crystal; method; result
Si(111) with mixed Br/Cl/NC termination (1/3 ML each) under +2% strain; GGA-PBEsol; grafting energy -0.547 eV per site
As, H and Sb on +1.4%-strained Si(111) at one-third monolayer each; GGA-PBEsol; grafting energy -0.412 eV per site
H/F co-terminated diamond (111) (66.7% H, 33.3% F, ε = +2%); VASP (PBE); "grafting energy 0.272 eV per site; electron affinity (EA) 1.13 eV"